Task: estimate the DFT-LDA result for a Br_S center in trigonal TiSSe (space group P-3m1, No. 164) (on 1 of 8 sublattice sites) (remark: doubtful: it includes the strain energy of another functional's geometry).
Answer: substitutional energy -0.40 eV

Task: estimate the PET-OMat-S (machine-learned potential) result for Se substituting for Te (site 4 of 5) in Cd2Mn3Te5 (space group Cm) (1 in 15) (remark: not the ground state).
Answer: substitutional energy -0.41 eV

Task: estimate the PBE+D3(BJ) result for a 2D sheet of monoclinic SbTaSe4 (space group Cm, No. 8) (1 layer thick).
Answer: E_form -0.27 eV per atom

Task: estimate the HSE03 result for In3GaSe4 (space group Pm).
Answer: calculated electronic band gap 0.89 eV

Q: What does DFT (PBEsol) give for K2SbNbO6 (space group Pmm2)?
A: The cell length a is 3.979 Å, the b is 7.929 Å and the c lattice constant is 4.005 Å.

Task: estimate the DFT (PBEsol) result for Fe2P-type Pt2Ge.
Answer: cell length a 6.786 Å, c lattice constant 3.432 Å, volumetric mass density 16.84 g/cc, average nearest-neighbor distance 2.484 Å and minimum atomic pair distance r_min 2.435 Å
In the lab, it shows a = 6.68, c = 3.53 Å (Fe2P type).

Q: What does PET-OMAD-S (machine-learned potential) give for HfTiN2 (space group P4/mmm)?
A: The E_form is -1.92 eV per atom.

Q: What does HSE06@PBE give for a neutral Mo-on-S antisite in a sheet of MoS2 (36-atom cell) (remark: doubtful)?
A: The calculated widest band gap in the vicinity of the Fermi level is 1.456 eV.